Computed values

Scandium incorporated on the carbon sublattice (Sc_C) in zinc-blende SiC (+1 charge state, Sc relaxes to an interstitial-like position next to the vacated site, phonon scattering by free carriers not included) was studied in PBEsol (partly with r2SCAN force constants) + T-matrix and Boltzmann transport (remark: the same calculation in r2SCAN missed its lab check on dopants that give free carriers; the defect's scattering is probably a little low; may not be converged in the phonon mesh; from a small supercell, whose images affect the defect strongly), where its defect concentration for a 10% reduction in lattice thermal conductivity at 300 K equals 2.3e+18 per cm³ and its defect concentration for a 50% reduction in lattice thermal conductivity at 300 K equals 3.8e+19 per cm³.